Computed values

[r2SCAN meta-GGA] amorphous In-Ga-Zn oxide (In:Ga:Zn = 1:2:1), O atom (neighbours Ga at 1.89 Å (which has 4 O), Ga at 1.90 Å (4 O), Ga at 1.96 Å (3 O); 2.48 Å from the defect) at an O vacancy holding one H (charge 0; as H on metal; the missing O was bonded to 1 In, 1 Ga and 1 Zn; nearest metals Ga at 1.8 Å, Zn at 2.2 Å, In at 2.5 Å, Zn at 3.2 Å and Ga at 3.2 Å) (remark: not checked against measurements; a learned potential made the glass; this form is never the stable one in HSE06): A_iso(¹⁷O) = -112 MHz, ¹⁷O hyperfine principal value (smallest in magnitude) = -101 MHz, intermediate-magnitude ¹⁷O A-tensor principal component = -101 MHz, ¹⁷O hyperfine principal value (largest in magnitude) = -135 MHz
[r2SCAN meta-GGA] a-InGaZnO4 (cooling rate 3 K/ps), O atom (neighbours Zn at 1.92 Å (which has 4 O), In at 2.05 Å (5 O), In at 2.13 Å (6 O); 3.24 Å from the defect) at an O vacancy holding one H (charge 0; as H on metal; the missing O was bonded to 1 In, 1 Ga and 2 Zn; nearest metals Ga at 2.0 Å, In at 2.1 Å, Zn at 2.1 Å, Ga at 2.9 Å and Zn at 3.3 Å) (remark: not checked against measurements; a learned potential made the glass; this form is never the stable one in HSE06): A_iso(¹⁷O) = -37.3 MHz, ¹⁷O hyperfine principal value (smallest in magnitude) = -20.9 MHz, intermediate-magnitude ¹⁷O A-tensor principal component = -21.5 MHz, ¹⁷O hyperfine principal value (largest in magnitude) = -69.4 MHz
[HSE06 on r2SCAN geometries] amorphous In-Ga-Zn-O (In:Ga:Zn = 2:1:2), O atom (neighbours Ga at 1.83 Å (which has 3 O), Zn at 1.96 Å (4 O), In at 2.12 Å (5 O); 3.17 Å from the defect) at an O vacancy holding one H (charge 0; as H on metal; the missing O was bonded to 2 Ga and 1 Zn; nearest metals Ga at 1.7 Å, Zn at 1.9 Å, Ga at 2.3 Å, Zn at 3.0 Å and In at 3.4 Å) (remark: not checked against measurements; a learned potential made the glass; it may ionize in a larger cell; this form is never the stable one in HSE06): A_iso(¹⁷O) = -68.6 MHz, ¹⁷O hyperfine principal value (smallest in magnitude) = -58.7 MHz, intermediate-magnitude ¹⁷O A-tensor principal component = -59.8 MHz, ¹⁷O hyperfine principal value (largest in magnitude) = -87.4 MHz
[HSE06 on r2SCAN geometries] amorphous In-Ga mixed oxide with a molar In-to-Ga ratio of 1:1, O atom (neighbours Ga at 1.96 Å (which has 5 O), Ga at 1.99 Å (4 O), In at 2.31 Å (6 O), In at 2.41 Å (7 O); 2.33 Å from the defect) at an O vacancy with one H 3.1 Å away (charge 0; as H on metal; the missing O was bonded to 1 In and 2 Ga; the metals nearest to the vacant site are Ga at 1.9 Å, Ga at 2.2 Å, In at 2.2 Å, Ga at 2.6 Å and Ga at 3.5 Å) (remark: not checked against measurements; a learned potential made the glass; it may ionize in a larger cell; this form is never the stable one in HSE06): A_iso(¹⁷O) = -37.2 MHz, ¹⁷O hyperfine principal value (smallest in magnitude) = -27.9 MHz, intermediate-magnitude ¹⁷O A-tensor principal component = -28.1 MHz, ¹⁷O hyperfine principal value (largest in magnitude) = -55.7 MHz